* hexagonal lanthanum sesquioxide (P-3m1, no. 164), (0001) plane strained biaxially by -1.6%: r²SCAN (remark: doubtful) CBM effective mass 1.36 m₀
* C3NbTa2 (P-6m2, no. 187), -2% uniaxial deformation along [0001]: PET-MAD-S 1.6 (machine-learned potential) volume per atom 13 Å3/atom